Computed values

crystal; theory; d_min(W_ads-W_surf) [Å]; shortest O–W bond length between adsorbate and surface [Å]; adsorbate W–Br bond length [Å]; longest W-O bond length in the adsorbate [Å]
WO2Br adsorbed on W(110); rev-vdW-DF2; 2.60; 2.03; 2.46; 2.19